Simulation summary

[RPBE] copper dialuminide (I4/mcm, tetragonal), substitutional B (B_Al) in the off-centre configuration (remark: not checked against measurements): ΔEf relative to the most stable B site (Cu-rich limit set by E_f = 0 for a native defect) = 0.59 eV, ΔEf relative to the most stable B site (Al-rich limit set by E_f = 0 for a native defect) = 1.00 eV, ΔEf relative to the most stable B site (midpoint chemical potentials) = 0.78 eV